Computed values

compound	symmetry	system	method	C-C bond distance at the defect site [Å]
polar orthorhombic HfO2	No. 29	pair made of a C-on-O substitution and a C-on-O substitution (C_O–C_O), q = +1, 4-coordinate O site, point group C1	HSE06 at r2SCAN's lattice	1.307